Calculated properties

## Ca2YGa8 (Immm, #71)
r2SCAN results
real part ε1 of the complex permittivity for 633 nm light: 3.0
optical dielectric constant (imaginary part, 633 nm): 24

## K2GdIrO6 (Fm-3m, #225)
r2SCAN results
real part ε1 of the complex permittivity for 633 nm light: 5.7
optical dielectric constant (imaginary part, 633 nm): 8.1

## Pd4Se (P-42_1c, #114)
r2SCAN results
real part ε1 of the complex permittivity for 633 nm light: -1.6
optical dielectric constant (imaginary part, 633 nm): 17

## Y2Ir3Zn (R-3m, #166)
r2SCAN results
real part ε1 of the complex permittivity for 633 nm light: -0.32
optical dielectric constant (imaginary part, 633 nm): 18

## CdI2-type TiTe2
r²SCAN+rVV10 results
real part ε1 of the complex permittivity for 633 nm light: 4.4
optical dielectric constant (imaginary part, 633 nm): 7.1

## Ca3Rh3Ge8 (C2/m, #12)
r2SCAN results
real part ε1 of the complex permittivity for 633 nm light: -0.92
optical dielectric constant (imaginary part, 633 nm): 22

## Mg4NiZn (I4/mcm)
r2SCAN results
real part ε1 of the complex permittivity for 633 nm light: -14
optical dielectric constant (imaginary part, 633 nm): 18

## Ca3Ag6In5 (Immm, #71)
r2SCAN results
real part ε1 of the complex permittivity for 633 nm light: -9.6
optical dielectric constant (imaginary part, 633 nm): 15